compound  space group  system  functional  result
Cd₃HgS₄  Amm2  +1.5% biaxial (010) strain at constant perpendicular cell length  mBJ  median optical excitation energy 6.698 eV
scheelite-type F₄SrZn  -  -  PBEsol  median optical excitation energy 12.92 eV
kappa-alumina  -  -  TASK  median optical excitation energy 16.12 eV
SbAs3Se2Te4  Pm  -  r2SCAN+D3(BJ)  median optical excitation energy 1.896 eV
anatase titanium dioxide  I4₁/amd  under uniaxial strain of -1.5% in the [100] direction  HSE06+BSE  median optical excitation energy 5.930 eV
AlBaInPo₄  I222  -  PBEsol  median optical excitation energy 3.114 eV
lead zirconate (PbZrO₃)  R-3c  sheared by +1.5% between the [1-100] and [0001] axes  HSE06+BSE  median optical excitation energy 5.952 eV
Au₂CsO₄P  I-42m  -  r2SCAN  median optical excitation energy 7.348 eV
lithium niobate-type zinc metagermanate  -  -  r2SCAN  median optical excitation energy 10.30 eV
antimony oxychloride (SbOCl)  P4/nmm  lattice fixed to that of SbOBr  r2SCAN+D3(BJ)  median optical excitation energy 5.880 eV
beta-gallium selenide  -  uniaxial strain ∥ [0001]: +1%, transverse dimensions constant  r2SCAN+D3(BJ)  median optical excitation energy 5.118 eV; E_strain 0.144 meV atom⁻¹; applied uniaxial stress (σ > 0 for tension) 0.314 GPa
tellurium disulfide (TeS₂)  P4₁2₁2  -  HSE06+BSE  median optical excitation energy 3.175 eV
BaGeAs2O8  C2/m  -  LAK  median optical excitation energy 10.91 eV
AgCl₄K₂Rb  P2/m  -  HSE06+BSE  median optical excitation energy 8.196 eV
ZrSnSi2O8  I-4  +3% biaxial strain in the (001) plane, other dimensions held  PBEsol  median optical excitation energy 8.309 eV; E_strain 29.56 meV atom⁻¹; mean in-plane stress (negative in compression) 15.54 GPa
HfLaO₆Sb  P312  under biaxial strain of +1% in the (11-20) plane  r2SCAN  median optical excitation energy 9.364 eV; E_strain 1.530 meV atom⁻¹; mean in-plane stress (negative in compression) 1.920 GPa